Hf3AgTe (Cmcm) / r2SCAN+rVV10 / density 11.86 g/cm³ / energy above the convex hull of competing phases 221 meV per atom / cohesive energy (E_coh) 5.34 eV atom⁻¹ / DOS at the Fermi level 0.79 per eV per atom
La3SbN (Pm-3m) / r2SCAN / density 7.00 g/cm³ / cohesive energy (E_coh) 5.05 eV atom⁻¹ / DOS at the Fermi level 0.772 per eV per atom
Na3Li12MgV15SiO48 (P1) / r2SCAN / density 3.00 g/cm³ / energy above the convex hull of competing phases 18 meV per atom / cohesive energy (E_coh) 5.47 eV atom⁻¹
WSi2N4 (R3m) / r2SCAN+rVV10 / density 6.82 g/cm³ / energy above the convex hull of competing phases 29 meV per atom / cohesive energy (E_coh) 6.45 eV atom⁻¹
Sr6Mo5O20(AsO4) (P-1) / r2SCAN / density 4.64 g/cm³ / energy above the convex hull of competing phases 34 meV per atom / cohesive energy (E_coh) 5.68 eV atom⁻¹
Pb7LaGdTh7Cl48 (P1) / r2SCAN+rVV10 / density 4.68 g/cm³ / energy above the convex hull of competing phases 64 meV per atom / cohesive energy (E_coh) 4.33 eV atom⁻¹
BaIr4Bi12 (Im-3) / r2SCAN / density 11.92 g/cm³ / energy above the convex hull of competing phases 3 meV per atom / cohesive energy (E_coh) 3.60 eV atom⁻¹ / DOS at the Fermi level 0.41 per eV per atom
MgSiO3 (magnesium metasilicate) (P-1) / r2SCAN / density 3.20 g/cm³ / cohesive energy (E_coh) 5.94 eV atom⁻¹ [measured: MgSiO3 (enstatite (orthorhombic), Pbca): density 3.18 g/cm³ (293 K)]
LaCo (Cmcm) / r2SCAN / density 6.53 g/cm³ / cohesive energy (E_coh) 4.30 eV atom⁻¹ / DOS at the Fermi level 0.329 per eV per atom
Ti9Pt7N2 (Pm-3m) / PBEsol / density 11.99 g/cm³ / DOS at the Fermi level 0.86 per eV per atom
Sr4Ca4Co5Fe3O24 (P1) / r2SCAN / density 5.22 g/cm³ / energy above the convex hull of competing phases 53 meV per atom / cohesive energy (E_coh) 5.11 eV atom⁻¹ / DOS at the Fermi level 0.07 per eV per atom
Ba5NiBi3 (P63/mcm) / r2SCAN / density 6.22 g/cm³ / cohesive energy (E_coh) 3.25 eV atom⁻¹ / DOS at the Fermi level 0.152 per eV per atom